First-principles data

[PBEsol] CuInAl4O8 (space group F-43m), neutral Cu-on-Al antisite, 56-atom cell: net spin moment of the cell = 2 μB, largest spin moment on one atom = 0.528 μB
[HISS] ordered In0.625Ga0.375Te0.5Se0.5 (space group Cm), neutral In-site vacancy (site 5 of 5), 48-atom supercell (remark: doubtful): net spin moment of the cell = 1 μB
[PBEsol] Gd2ZnO4 (space group C2/m), neutral O-site vacancy (site 3 of 4), 28-atom supercell: net spin moment of the cell = 56 μB, largest spin moment on one atom = 6.854 μB
[rVV10] Mo3S2SeTe3 (space group Cm), substitutional Fe impurity at the Mo site (next to 1 S, 2 Se and 3 Te), 1/15 substitution: net spin moment of the cell = 2 μB, largest spin moment on one atom = 1.407 μB